Computed values

crystal	symmetry	theory	heat of formation [eV/atom]
Sn2Pt9Mn	P4/mmm, No. 123	r2SCAN	-0.42
Fe2Ti4Si5	Ibam, No. 72	r2SCAN	-0.63
Pa2MgBa3O9	P-3m1, No. 164	r2SCAN	-3.48
NiSrAs	I41md, No. 109	r2SCAN	-0.84
AlMoHf6	I4/mmm, No. 139	r2SCAN	-0.12
Tl4OSe	P21/m, No. 11	r²SCAN+rVV10	-0.50
Rh2PdK2O6	C2/m, No. 12	r2SCAN	-1.15
ZrScAsP	P4/mmm, No. 123	r2SCAN	-1.54
IrCs4O6	R-3c, No. 167	r2SCAN	-1.26
Tl2TcClF5	I4mm	r2SCAN	-2.11
GdTeCl	P4/nmm, No. 129	r²SCAN+rVV10	-2.11
Zr2NiSe4	C2/m, No. 12	r2SCAN	-1.25
SnY2F8	C2/m, No. 12	r2SCAN	-3.85
AlMoNbTi	P4mm, No. 99	r2SCAN	-0.31
CuNi4Ta	F-43m, No. 216	r2SCAN	-0.19
CdCuF5	P-1, No. 2	r2SCAN	-2.00
Pd8Al2Sb	Imm2	r2SCAN	-0.55
C10H8Cl2MnN2	Pban, No. 50	r²SCAN+rVV10	-0.23
SnGa2Rh	Cmcm, No. 63	r2SCAN	-0.33
Pd2Cu5Au	I4/mmm	r2SCAN	-0.09
SrNaKBr4	Imma, No. 74	r²SCAN+rVV10	-2.07
EuLi2K5F10	Pnma, No. 62	r2SCAN	-3.25
SnAg5Sc6	Immm, No. 71	r2SCAN	-0.35
Pt2Pd3Rh2	C2/m, No. 12	r2SCAN	0.01